DFT results

Compound; System; Theory; Remark; Band-center energy of the second-lowest Ta d level in the majority-spin conduction band, referenced to the VBM [eV]; E_min − E_VBM of the second-lowest majority-spin Ta d level in the conduction band [eV]; E_top(second-lowest Ta d level, majority spin, in CB) − E_VBM [eV]; Filling of the second majority-spin Ta d level counted up from the lowest, in the conduction band [%]; Fraction on the tantalum atom of the second-lowest majority-spin Ta d level in the conduction band [%]
β-Ga2O3 (C2/m) with substitutional Ta_Ga at a concentration of 3.2×10²¹ cm⁻³ (8.33% of Ga sites); periodic array of neutral dopants, site beside 6 O, at the undoped r2SCAN lattice, site symmetry m, no spin-orbit coupling; LAK on r2SCAN geometries; "not checked against measurements; dopant states pin the Fermi level, so the carrier count is an estimate"; 5.10; 4.72; 5.48; 23; 70